Relaxed structures from a DFT study of Cd on Al's site at the P core of the 30° Shockley partial in AlP (F-43m)

They can include metastable forms and reference structures, such as a clean host or a free molecule. Learned potentials proposed many of the starting structures, and made any amorphous part.

The defect in the dipole's cell (Al287CdP288, charge -2, net moment 1 μB), relaxed in r2SCAN:
576
Lattice="20.7067 -18.9869 0.9243 19.6401 18.9869 -0.847 0 0 15.4947" pbc="T T T"
P 12.082 9.099 -0.368
Al 14.323 9.869 -0.253
Al 27.749 9.882 -0.299
P 16.6 5.913 -0.204
P 23.326 5.917 -0.167
Al 18.835 6.698 -0.168
Al 25.55 6.712 -0.216
P 18.818 9.07 -0.182
P 25.526 9.074 -0.223
Al 21.054 9.86 -0.174
P 14.347 12.25 -0.23
Al 16.596 13.027 -0.153
Al 23.295 13.024 -0.165
P 21.172 2.755 -0.089
Al 23.39 3.551 -0.107
P 21.06 12.229 -0.139
P 16.647 15.4 -0.068
P 23.315 15.388 -0.087
Al 21.301 0.387 0.03
Al 18.897 16.203 -0.041
Al 12.555 -2.809 0.245
Al 25.941 -2.766 0.224
P 28.292 -6.703 0.37
Al 10.372 -6.073 0.446
P 10.4 -3.759 0.449
P 30.559 -3.478 0.369
Al 30.539 -5.881 0.459
P 8.109 -6.758 0.58
Al 5.904 -2.788 0.712
Al 32.83 -2.727 0.787
P 5.943 -0.429 0.922
P 39.741 -0.408 1.023
Al 3.788 0.413 0.958
Al 37.54 0.397 1.076
P 32.99 -0.364 1.155
P 4.049 2.776 1.183
Al 6.353 3.497 1.231
P 6.427 5.895 1.327
Al 33.31 3.622 1.418
P 33.353 5.978 1.463
Al 8.689 6.694 1.479
Al 10.939 9.888 1.546
P 9.27 -0.606 1.618
P 31.083 2.92 1.573
P 13.216 5.905 1.635
Al 28.885 6.763 1.604
P 28.876 9.113 1.618
P 11.126 2.645 1.721
Al 13.293 3.515 1.748
P 26.676 5.927 1.712
Al 15.452 6.693 1.719
P 15.451 9.075 1.696
Al 24.41 9.868 1.723
P 17.812 2.76 1.819
P 24.514 2.757 1.834
Al 20.036 3.546 1.835
Al 26.728 3.56 1.775
P 19.973 5.916 1.775
Al 22.203 6.706 1.77
P 22.178 9.074 1.759
Al 17.692 9.859 1.752
P 17.708 12.234 1.785
P 24.41 12.23 1.755
Al 19.95 13.026 1.805
P 29.005 -0.421 1.868
P 19.989 15.397 1.886
Al 22.23 16.206 1.869
P 15.761 -0.407 1.979
P 22.43 -0.408 1.979
Al 11.404 0.337 1.961
Al 17.962 0.393 1.962
Al 24.644 0.39 1.953
P 18.066 -16.217 2.122
Al 20.307 -15.416 2.09
P 20.333 -3.562 2.106
Al 15.862 -2.771 2.114
Al 22.563 -2.776 2.11
P 20.385 -13.043 2.164
Al 22.634 -12.258 2.174
Al 15.943 -12.234 2.224
P 22.655 -9.881 2.199
Al 18.178 -9.084 2.204
Al 24.905 -9.106 2.246
P 18.157 -6.717 2.189
P 24.893 -6.727 2.216
Al 13.691 -5.95 2.25
Al 20.389 -5.931 2.171
P 13.66 -3.591 2.192
P 27.093 -3.56 2.195
Al 29.331 -2.742 2.235
Al 31.061 0.646 2.168
P 15.946 -9.871 2.252
Al 27.136 -5.934 2.285
Al 9.26 -2.893 2.324
P 29.398 -9.89 2.391
Al 11.484 -9.131 2.366
P 11.485 -6.792 2.381
P 31.667 -6.698 2.426
Al 7.002 -5.96 2.535
Al 33.927 -5.944 2.623
P 7.016 -3.607 2.602
P 33.978 -3.565 2.707
Al 36.249 -2.786 2.804
Al 7.307 0.32 2.78
P 2.668 -0.408 2.862
Al 0.484 0.405 2.913
P 36.446 -0.417 3.004
Al 34.236 0.365 3.089
P 7.562 2.686 3.155
P 34.382 2.754 3.315
P 9.82 5.843 3.443
Al 32.24 6.766 3.419
Al 9.864 3.424 3.5
Al 30.03 3.689 3.549
P 29.997 6.034 3.536
Al 12.06 6.672 3.548
P 12.066 9.073 3.505
P 25.531 9.082 3.65
Al 14.314 9.857 3.621
Al 27.757 9.89 3.571
P 14.339 12.242 3.646
P 14.465 2.753 3.712
P 27.859 2.761 3.698
P 16.607 5.919 3.67
P 23.331 5.919 3.706
Al 18.841 6.703 3.706
Al 25.556 6.719 3.654
P 18.824 9.075 3.691
Al 21.06 9.867 3.699
P 21.07 12.237 3.731
Al 16.591 13.023 3.725
Al 23.307 13.037 3.704
Al 27.966 0.376 3.842
P 21.17 2.756 3.785
Al 16.682 3.545 3.751
Al 23.389 3.55 3.763
P 16.644 15.398 3.815
P 23.344 15.403 3.773
Al 18.898 16.202 3.84
P 19.081 -0.401 3.918
P 25.75 -0.406 3.915
Al 14.617 0.384 3.894
Al 21.298 0.388 3.903
P 21.399 -16.209 4.022
Al 23.657 -15.417 4.038
Al 19.197 -2.768 4.032
P 12.432 -0.449 3.958
Al 16.966 -15.422 4.075
P 17.04 -13.048 4.145
P 23.746 -13.04 4.112
Al 19.276 -12.253 4.109
P 19.293 -9.88 4.136
Al 21.533 -9.094 4.133
P 21.517 -6.721 4.114
Al 17.03 -5.924 4.125
Al 23.758 -5.939 4.139
P 16.977 -3.559 4.065
P 23.704 -3.567 4.066
Al 12.528 -2.802 4.123
Al 25.938 -2.769 4.102
Al 26.016 -12.284 4.172
P 26.035 -9.892 4.194
Al 14.827 -9.079 4.198
P 14.805 -6.718 4.191
P 28.294 -6.694 4.247
P 30.569 -3.464 4.234
P 12.599 -9.868 4.301
Al 28.283 -9.088 4.299
Al 10.351 -5.975 4.304
Al 30.542 -5.872 4.33
P 10.335 -3.634 4.284
P 8.114 -6.746 4.451
Al 5.939 -2.755 4.568
Al 32.862 -2.76 4.648
P 6.026 -0.388 4.682
Al 3.842 0.405 4.771
Al 31.121 0.646 4.771
P 39.74 -0.409 4.926
Al 37.533 0.394 4.976
P 4.097 2.773 5.024
P 33.182 -0.432 5.057
Al 6.405 3.492 5.086
P 6.43 5.89 5.186
Al 33.335 3.63 5.273
P 33.363 5.985 5.33
Al 8.693 6.658 5.351
Al 10.94 9.88 5.419
P 11.034 2.707 5.509
P 31.129 2.901 5.463
P 13.217 5.908 5.515
Al 28.885 6.781 5.488
P 28.874 9.133 5.501
P 9.129 -0.535 5.581
Al 13.263 3.525 5.6
Al 26.728 3.566 5.619
P 26.678 5.936 5.584
Al 15.459 6.693 5.593
Al 22.204 6.708 5.642
P 15.452 9.073 5.569
P 22.18 9.076 5.632
Al 17.695 9.859 5.625
Al 24.411 9.872 5.595
P 24.408 12.234 5.627
P 17.819 2.758 5.706
P 24.515 2.761 5.704
Al 20.042 3.546 5.715
P 19.974 5.917 5.65
P 17.717 12.234 5.657
Al 19.961 13.03 5.677
Al 22.263 16.213 5.735
P 29.191 -0.355 5.781
Al 11.229 0.344 5.848
Al 17.936 0.39 5.839
Al 24.634 0.393 5.833
P 20.016 15.402 5.756
P 15.72 -0.401 5.867
P 22.423 -0.408 5.856
P 18.064 -16.218 5.998
Al 20.305 -15.417 5.968
P 20.386 -13.043 6.039
Al 22.635 -12.254 6.049
Al 20.388 -5.929 6.043
P 20.331 -3.561 5.978
Al 15.837 -2.765 5.992
Al 22.561 -2.775 5.983
Al 15.95 -12.228 6.094
P 15.949 -9.866 6.122
P 22.657 -9.877 6.074
Al 18.18 -9.081 6.076
Al 24.907 -9.099 6.116
P 18.157 -6.714 6.06
P 24.902 -6.717 6.088
Al 13.673 -5.926 6.131
P 13.626 -3.568 6.081
P 27.12 -3.537 6.066
Al 29.362 -2.704 6.103
P 29.408 -9.923 6.247
Al 11.467 -9.069 6.243
Al 27.146 -5.918 6.159
Al 9.21 -2.755 6.21
P 11.446 -6.711 6.26
P 31.665 -6.704 6.297
Al 6.996 -5.947 6.402
Al 33.925 -5.952 6.505
P 7.006 -3.6 6.468
P 33.972 -3.573 6.599
Al 7.272 0.364 6.629
Al 36.242 -2.785 6.686
P 2.76 -0.399 6.723
Al 0.554 0.4 6.78
P 36.422 -0.412 6.911
Al 34.223 0.425 6.998
P 7.529 2.724 7.05
P 34.392 2.79 7.193
P 9.814 5.858 7.329
Al 32.239 6.768 7.279
Al 9.823 3.448 7.363
Al 30.009 3.642 7.393
P 30.007 5.998 7.404
Al 12.06 6.673 7.432
P 12.067 9.072 7.381
Al 27.753 9.913 7.446
P 16.6 5.915 7.547
Al 25.554 6.723 7.525
P 25.532 9.089 7.523
Al 14.317 9.851 7.497
P 14.347 12.233 7.52
P 14.423 2.753 7.571
P 27.832 2.787 7.568
Al 16.656 3.54 7.618
Al 23.394 3.555 7.635
P 23.33 5.923 7.579
Al 18.837 6.701 7.58
P 18.822 9.074 7.565
Al 21.06 9.868 7.572
P 21.073 12.24 7.607
Al 16.598 13.018 7.596
Al 23.312 13.042 7.58
Al 28.005 0.429 7.667
P 21.177 2.756 7.66
P 16.659 15.393 7.681
P 23.356 15.41 7.655
Al 18.915 16.199 7.706
P 19.076 -0.405 7.784
P 25.793 -0.395 7.772
Al 14.551 0.385 7.784
Al 21.29 0.388 7.773
P 21.429 -16.211 7.883
Al 23.692 -15.424 7.891
P 16.971 -3.562 7.931
P 23.713 -3.56 7.935
Al 19.192 -2.771 7.902
P 12.335 -0.405 7.853
Al 16.982 -15.412 7.952
P 17.045 -13.04 8.018
P 23.755 -13.046 7.98
Al 26.019 -12.281 8.038
Al 19.282 -12.247 7.983
P 19.297 -9.876 8.008
Al 21.535 -9.089 8.006
P 21.521 -6.716 7.985
Al 17.026 -5.927 7.994
Al 23.761 -5.934 8.009
Al 12.478 -2.761 8.008
Al 25.949 -2.762 7.966
P 26.036 -9.892 8.06
Al 14.825 -9.081 8.066
P 14.801 -6.722 8.055
P 28.295 -6.71 8.115
P 30.557 -3.477 8.112
P 12.591 -9.861 8.157
Al 28.289 -9.109 8.162
Al 10.317 -5.885 8.202
Al 30.54 -5.885 8.204
P 10.26 -3.521 8.209
P 8.104 -6.722 8.327
Al 5.96 -2.766 8.446
Al 32.832 -2.76 8.527
P 6.13 -0.399 8.584
Al 3.92 0.399 8.662
P 39.782 -0.412 8.781
Al 37.58 0.396 8.831
P 33.036 -0.387 8.899
P 4.096 2.774 8.9
Al 6.381 3.535 8.973
P 6.423 5.922 9.064
Al 33.341 3.634 9.154
P 33.358 5.986 9.197
Al 8.691 6.666 9.244
P 10.996 2.696 9.348
P 31.104 2.937 9.344
Al 28.883 6.781 9.344
Al 10.941 9.879 9.298
P 13.207 5.897 9.396
P 15.448 9.068 9.447
P 28.873 9.132 9.364
Al 13.238 3.508 9.476
Al 26.72 3.572 9.509
P 19.972 5.916 9.523
P 26.676 5.939 9.457
Al 15.451 6.686 9.471
Al 22.201 6.709 9.514
P 22.179 9.077 9.505
Al 17.692 9.856 9.5
Al 24.41 9.874 9.469
P 17.714 12.232 9.533
P 24.41 12.237 9.506
P 17.813 2.756 9.566
P 24.513 2.762 9.579
Al 20.036 3.546 9.581
Al 19.958 13.029 9.552
P 20.012 15.401 9.633
Al 22.26 16.212 9.612
P 15.722 -0.406 9.72
P 22.433 -0.408 9.716
P 29.046 -0.408 9.67
Al 17.933 0.388 9.7
Al 24.646 0.395 9.689
Al 31.106 0.65 9.729
Al 20.321 -15.417 9.828
P 20.335 -3.562 9.846
Al 11.198 0.348 9.82
P 18.082 -16.217 9.865
P 20.392 -13.043 9.908
Al 22.64 -12.254 9.917
P 22.657 -9.878 9.944
Al 18.181 -9.083 9.947
P 18.159 -6.716 9.928
Al 20.39 -5.93 9.915
P 13.621 -3.578 9.93
P 27.102 -3.551 9.94
Al 15.832 -2.77 9.857
Al 22.565 -2.776 9.853
Al 15.95 -12.23 9.966
P 15.949 -9.869 9.99
Al 24.907 -9.102 9.987
P 24.897 -6.722 9.959
Al 13.672 -5.933 9.993
Al 27.14 -5.93 10.025
Al 29.347 -2.756 9.992
P 29.408 -9.916 10.123
Al 11.465 -9.07 10.1
P 11.442 -6.712 10.113
P 31.668 -6.706 10.171
Al 6.999 -5.944 10.287
Al 9.227 -2.745 10.257
Al 33.929 -5.956 10.371
P 7.014 -3.595 10.365
P 33.982 -3.574 10.453
Al 36.257 -2.796 10.548
P 2.766 -0.399 10.588
Al 7.226 0.394 10.585
P 36.458 -0.423 10.747
Al 0.555 0.398 10.651
P 9.304 -0.507 10.83
Al 34.268 0.389 10.82
P 7.487 2.756 10.923
P 34.402 2.766 11.056
Al 32.243 6.766 11.148
Al 9.808 3.423 11.237
P 9.806 5.846 11.21
Al 29.997 3.706 11.29
P 29.995 6.043 11.276
Al 12.048 6.665 11.314
P 12.064 9.068 11.257
Al 27.753 9.893 11.32
P 14.441 2.74 11.431
P 27.836 2.777 11.445
P 16.6 5.911 11.421
Al 25.55 6.722 11.398
P 18.82 9.071 11.438
P 25.527 9.084 11.396
Al 14.312 9.853 11.374
Al 21.057 9.863 11.446
P 14.34 12.239 11.396
P 21.168 2.755 11.529
Al 16.661 3.537 11.483
Al 23.383 3.553 11.507
P 23.327 5.921 11.451
Al 18.835 6.698 11.454
P 21.066 12.233 11.481
Al 16.592 13.02 11.472
Al 23.303 13.033 11.456
P 23.336 15.399 11.535
P 19.085 -0.405 11.642
Al 21.297 0.387 11.635
Al 27.93 0.403 11.598
P 16.647 15.397 11.561
Al 18.903 16.202 11.581
P 12.441 -0.454 11.744
P 25.737 -0.41 11.657
Al 14.619 0.372 11.67
P 21.412 -16.213 11.755
Al 16.991 -15.416 11.819
Al 23.666 -15.421 11.757
P 16.978 -3.565 11.792
P 23.705 -3.568 11.81
Al 19.197 -2.771 11.769
Al 25.939 -2.774 11.848
P 17.045 -13.044 11.889
P 23.751 -13.043 11.851
Al 19.283 -12.252 11.854
Al 26.013 -12.27 11.924
P 19.296 -9.879 11.881
P 26.033 -9.881 11.935
Al 14.829 -9.084 11.934
Al 21.536 -9.094 11.88
P 14.807 -6.726 11.917
P 21.518 -6.721 11.859
Al 17.031 -5.929 11.862
Al 23.759 -5.941 11.885
Al 12.523 -2.799 11.888
P 12.598 -9.87 12.011
Al 28.283 -9.088 12.031
P 28.292 -6.694 11.984
P 30.567 -3.478 11.987
Al 10.348 -5.973 12.101
Al 30.543 -5.887 12.078
P 10.327 -3.634 12.145
P 8.109 -6.744 12.204
Al 5.933 -2.776 12.324
Al 32.853 -2.778 12.386
P 6.045 -0.413 12.49
P 39.753 -0.407 12.649
Al 3.859 0.404 12.562
P 33.135 -0.42 12.747
Al 37.542 0.396 12.715
Al 31.078 0.652 12.696
P 4.044 2.777 12.765
Al 6.32 3.536 12.845
P 6.42 5.925 12.941
Al 33.348 3.631 13.013
P 11.03 2.61 13.13
P 33.359 5.983 13.066
Al 8.689 6.701 13.115
P 31.119 2.921 13.19
Al 28.876 6.776 13.234
P 28.873 9.122 13.243
Al 10.94 9.888 13.17
Al 13.217 3.472 13.322
P 13.197 5.875 13.269
P 26.668 5.936 13.329
Al 15.437 6.675 13.342
P 15.445 9.061 13.318
Al 24.406 9.862 13.345
P 17.815 2.759 13.44
P 24.5 2.759 13.449
Al 26.706 3.572 13.374
P 19.973 5.915 13.397
Al 22.201 6.704 13.389
P 22.175 9.071 13.38
Al 17.688 9.85 13.372
P 17.71 12.227 13.405
P 24.4 12.223 13.38
Al 19.952 13.024 13.425
P 29.14 -0.374 13.524
Al 20.038 3.546 13.457
P 19.998 15.396 13.505
Al 22.24 16.209 13.488
P 15.792 -0.414 13.594
P 22.408 -0.412 13.593
Al 11.173 0.307 13.631
Al 17.982 0.393 13.576
Al 24.613 0.392 13.575
P 18.072 -16.217 13.746
Al 20.316 -15.419 13.709
P 20.33 -3.564 13.719
Al 15.866 -2.777 13.732
Al 22.558 -2.779 13.728
P 20.388 -13.044 13.784
Al 22.638 -12.258 13.794
Al 15.95 -12.232 13.839
P 22.658 -9.88 13.82
Al 18.18 -9.084 13.82
P 18.156 -6.718 13.802
P 24.901 -6.719 13.837
Al 20.388 -5.932 13.788
P 13.667 -3.603 13.806
P 27.114 -3.541 13.816
P 15.947 -9.87 13.864
Al 24.909 -9.102 13.868
Al 13.695 -5.958 13.87
Al 27.146 -5.924 13.905
Al 29.361 -2.732 13.864
P 29.399 -9.886 13.982
Al 11.484 -9.135 13.975
P 11.488 -6.799 13.984
P 31.667 -6.698 14.046
Al 9.218 -2.889 14.133
Al 6.99 -5.973 14.159
P 6.981 -3.625 14.241
Al 33.924 -5.94 14.25
P 33.964 -3.556 14.345
Al 36.237 -2.781 14.427
P 2.716 -0.403 14.474
Al 0.522 0.403 14.523
Al 7.051 0.377 14.506
P 36.386 -0.403 14.632
P 9.184 -0.591 14.806
Al 34.177 0.428 14.754
P 7.342 2.693 14.767
P 34.379 2.793 14.942
Al 32.243 6.741 15.032
P 9.81 5.991 15.068
P 30.001 5.994 15.142
Cd 9.78 3.428 15.16
Al 29.991 3.641 15.155
Al 12.045 6.701 15.172
P 14.429 2.746 15.304
P 27.814 2.783 15.307
Al 27.96 0.425 15.426
Al 16.654 3.539 15.355
P 12.497 -0.453 15.524
P 19.092 -0.405 15.536
P 25.756 -0.401 15.508
Al 14.661 0.385 15.503
P 21.411 -16.211 15.639
Al 19.204 -2.772 15.65
Al 16.976 -15.413 15.698
Al 23.672 -15.422 15.652
P 23.75 -13.045 15.731
Al 19.278 -12.25 15.729
P 21.517 -6.719 15.733
Al 17.036 -5.933 15.743
P 16.988 -3.568 15.678
P 23.705 -3.564 15.683
P 17.039 -13.04 15.766
Al 26.017 -12.283 15.803
P 19.293 -9.878 15.756
P 26.035 -9.892 15.816
Al 14.829 -9.095 15.815
Al 21.534 -9.093 15.754
P 14.814 -6.736 15.804
Al 23.758 -5.938 15.759
P 12.602 -9.896 15.903
Al 28.287 -9.1 15.913
